Computed values

According to PBEsol on HSE06 geometries, Fe on Ga's site next to Ge on Ga's site in wurtzite GaN (P63mc) (charge +1, spin 5/2, about Cs symmetry, nucleus: Ga with 4 N at 1.94 to 1.95 Å, 3.19 Å from the atom with the most spin, mean of 2 alike) (remark: the isotropic part lacks core polarization) has a ⁶⁹Ga isotropic hyperfine coupling of 10.0 MHz and a ⁶⁹Ga anisotropic hyperfine parameter b (A∥ = a + 2b) of 1.29 MHz.
At the PBE0-D3(BJ)/SMD//B3LYP-D4 level, Si–H bond cleavage in the silicon cluster model Si(SiH3)(OH)2-H by NH2O⁻ in aqueous solution (with 3 extra explicit water molecules and 1 M etchant, via an associative route) (remark: this method missed its lab check; a lower path may exist) shows a Gibbs free energy barrier at 25 °C (largest rise from the reactants or any preceding minimum) of 67.5 kJ/mol and a lg(k/s⁻¹) per bond from Eyring theory at 25 °C and c(etchant) = 1 mol/L of 1.0.
According to PBEsol on HSE06 geometries, the Pd(Ti) defect in rutile titanium dioxide (charge -2, spin 1, approx. D2h) has an integrated spin density summed over all O sites of 0.56 electrons, an integrated spin density summed over all Pd sites of 1.07 electrons and an integrated spin density summed over all Ti sites of 0.38 electrons.
At the HSE06 on r²SCAN geometries level, an O atom (bonded to 3 Ga and 1 Zn; 3.32 Å from the defect) at interstitial H (charge +1; as a hydroxyl; nearest metals Ga at 2.4 Å, Zn at 2.6 Å, Ga at 2.7 Å, Zn at 2.9 Å and Ga at 3.1 Å) in amorphous oxide of Ga and Zn in the atomic ratio 1:1 (remark: such values missed their lab check; a learned potential made the glass) shows a ¹⁷O quadrupole coupling C_Q (eQV_zz/h) of 3.91 MHz.
According to DFT-LDA, Y,V-codoped polar orthorhombic ZrO2 (Pca2₁) with 6.25% Y and 6.25% V on the cation sites (stress-free boundary conditions, one quasirandom Zr28Y2V2O64 simulation cell, whole-cell polarization switching that swaps polar and spacer layers) (remark: the same calculation in r2SCAN+rVV10 missed its lab check; real films switch at far lower fields) has an Ec,int from the path's maximum slope, forward direction of 9.7 MV/cm and an Ec,int from the path's maximum slope, backward direction of 7.8 MV/cm.
According to r2SCAN meta-GGA, an In atom (bonded to 6 O at 2.05 to 2.45 Å) in amorphous In-Ga oxide (In:Ga = 3:1) (defect-free, quenched sample 7) (remark: such values missed their lab check, which had only other elements; a learned potential made the glass) has a C_Q(¹¹⁵In) of -228 MHz and a quadrupole asymmetry parameter η of 0.08.
According to HSE06 on r²SCAN geometries, an O atom (bonded to 1 Ga and 3 Zn; 3.60 Å from the defect) at interstitial H (charge -1; as a hydroxyl; nearest metals Zn at 2.4 Å, Zn at 2.4 Å, Zn at 2.5 Å, Ga at 2.6 Å and Zn at 2.8 Å) in amorphous oxide of Ga and Zn in the atomic ratio 1:5 (remark: such values missed their lab check; a learned potential made the glass; metals trap two of the electrons, and in HSE06 such forms are almost never as stable as charge +1) has a ¹⁷O quadrupole coupling C_Q (eQV_zz/h) of 4.57 MHz.
According to HSE06 on r²SCAN geometries, Mg_Si at a 90° Si-core Shockley partial on the (0001) basal plane of silicon carbide (SiC) (P63mc, hexagonal) (4H polytype, Burgers vector 1/3⟨1-100⟩, line along ⟨11-20⟩, glide plane (0001), core structure: glide set, with the double-period reconstruction, one defect per 12.3 Å of line) (remark: not checked against measurements) has a stable q (core site, EF − EV = Eg/2) of 0.00 e, a most stable charge state in the bulk with the Fermi level at mid-gap of -2 e, a (+2/+1) transition level above the bulk valence band maximum for the defect at the dislocation core of 0.86 eV, a (+1/0) transition level above the bulk valence band maximum for the defect at the dislocation core of 0.91 eV, a (0/-2) transition level above the bulk valence band maximum for the defect at the dislocation core of 1.83 eV and a charge transition level ε(+1/0) in the bulk, relative to the VBM of 0.32 eV.
According to r²SCAN+rVV10, a shorted parallel-plate capacitor made of (0001)-oriented WZ Al0.67Sc0.33N and (111)-oriented, titanium-terminated TiN electrodes (8 cation planes thick, ordered alloy with zigzag chains of the rarer cation, rock-salt TiN strained to fit the film, single domain, with 1/3 O added for each outermost cation at its top interface, polarized away from the top interface, at the interface that the polarization points away from) (remark: not checked against measurements; the electrode is strained by up to 5.6%; an interface reacted; the film reconstructed here) has an area-normalised count of contacts from film aluminum to electrode titanium of 21.7 per nm², a minimum Al(film)–Ti(electrode) interatomic distance d_min of 2.77 Å, an average Al(film)–Ti(electrode) contact distance of 2.83 Å, an area-normalised count of contacts from film scandium to electrode titanium of 10.9 per nm², a minimum Sc(film)–Ti(electrode) interatomic distance d_min of 3.08 Å and an average Sc(film)–Ti(electrode) contact distance of 3.10 Å.
At the r2SCAN meta-GGA level, silica (SiO2) (P41212, tetragonal) (α-cristobalite, uniaxial tension along [001], other stresses relaxed) shows a Young's modulus E in the linear elastic regime of 49 GPa.
At the r2SCAN meta-GGA level, B on Si's site next to a vacancy of O in HfSiO4 (I41/amd) (charge 0, Cs symmetry, local vibrational mode: the highest of 2) shows a kinetic energy distribution (KED) fraction for the B atom in the defect of 0.69, a fractional contribution to the kinetic energy of the mode from one oxygen atom located 1.39 Å from the defect boron of 0.13, a kinetic energy distribution (KED) fraction for the more strongly contributing of 2 O atoms located 1.40 Å from the defect B of 0.05, a fraction of the mode's kinetic energy on an O atom 1.40 Å from the defect's B (smaller fraction of 2 such atoms) of 0.05 and an angle of the mode eigenvector to the crystallographic c axis at the defect's boron atom of 25 deg.
At the HSE06 hybrid DFT level, the (O(P)–Si(Ga)) defect complex in gallium phosphide (GaP) (charge -1, spin 1/2, about C1 symmetry, nucleus: Ga with 3 P at 2.42 to 2.57 Å and 1 Ga at 2.81 Å, 2.81 Å from the atom with the most spin) (remark: this charge is never the stable one; the isotropic part lacks core polarization) shows a smallest-magnitude principal value of the ⁶⁹Ga hyperfine tensor of 2145 MHz, a ⁶⁹Ga A-tensor eigenvalue of intermediate magnitude of 2164 MHz and a largest-magnitude principal value of the ⁶⁹Ga hyperfine tensor of 2211 MHz.
According to HSEsol, Sn on Zn's site next to a vacancy of Zn in wurtzite ZnO (P63mc) (in its lowest form at each charge) (remark: not checked against measurements) has an algebraically smallest eigenvalue of Pij, the elastic dipole tensor, in the +2 charge state with EF at the valence-band edge (positive if the crystal expands) of -0.1 eV, an elastic dipole tensor, middle principal component, q = +2, EF at VBM, positive if the defect expands the lattice of 13.4 eV and a highest principal component of the elastic dipole tensor, P_max (charge state +2, Fermi level at the valence band maximum, positive for expansion of the host) of 13.6 eV.
At the binary-encounter-Bethe (BEB) theory on G0W0 levels//ωB97X-D3(BJ) level, gaseous GaF3(NHMe2) (name: (dimethylamine)trifluorogallium) (remark: not checked against measurements) shows an electron energy at the peak of the ionisation cross section of 98 eV.
According to HISS, the (Sn(Ga)–V(Ga)) defect complex in gallium arsenide (GaAs) (net magnetization 2 μB (q = 0), 1 μB (q = -1)) (remark: such values missed their lab check) has a Franck–Condon energy EFC in final charge state 0, from the ground-state geometry of initial charge state -1 of 0.21 eV, a HR factor, q = 0, starting at the q = -1 geometry of 17, an accepting-mode phonon energy ħΩ for charge state 0, along the 0/-1 configuration coordinate of 12 meV, a Franck–Condon energy EFC in final charge state -1, from the ground-state geometry of initial charge state 0 of 0.30 eV, a HR factor, q = -1, starting at the q = 0 geometry of 21 and an accepting-mode phonon energy ħΩ for charge state -1, along the 0/-1 configuration coordinate of 14 meV.
At the r2SCAN meta-GGA level, beryllium oxide (BeO) (P63mc, hexagonal) (WZ, [2-1-10] tension, other σij = 0) (remark: not checked against measurements; in r2SCAN an instability sets in before the peak) shows an engineering strain corresponding to the ideal tensile strength of 27.5 %.